First-principles data

Formula  Symmetry  System  Functional  Remark  Result
Co2Si  Fm-3m, No. 225  biaxially strained by +1% in the (001) plane  PET-OMat-S (machine-learned potential)  -  min. optical phonon freq. at Γ (imag. as negative) 227.0 cm⁻¹
GeSi6C7  R3m, No. 160  -  GFN1-xTB (tight binding)  -  conduction-band effective mass 0.52 m0
Mg2SSe  I-42d, No. 122  -  r²SCAN+D4  -  calculated minimum direct band gap 3.683 eV
V2TaSn  Cmcm, No. 63  -  PET-OMat-S (machine-learned potential)  -  volume 16.5 Å³ per atom
BiTeF  P3m1, No. 156  -  DFT-LDA  doubtful: it relaxed to a cell whose proportions differ from the given one's by over 8%; without LO-TO splitting  highest optical phonon frequency at Γ 192 cm⁻¹
Ag2Sb  C2/c  -  SevenNet-l3i5 (machine-learned potential)  doubtful: it relaxed to a cell whose proportions differ from the given one's by over 8%  formation energy 0.06 eV per atom
Hf2Nb2CN3  Pmmm, No. 47  -  LAK  doubtful: it includes the strain energy of another functional's geometry  formation energy -1.28 eV per atom
In2Al3P5  I-4m2, No. 119  -  PBE0  -  calculated bandgap energy 2.75 eV